## Ga8P5As3 (P1), neutral Ga vacancy (site 1 of 8), 32-atom cell, from the pure elements
TM results
remark: doubtful: it includes the strain energy of another functional's geometry
defect formation energy: 4.10 eV

## Al₂Pd₄YCa (P-6m2, hexagonal), (11-20) facet, slab thickness = 10.8 Å
HSE12s results
calculated band gap: 0.00 eV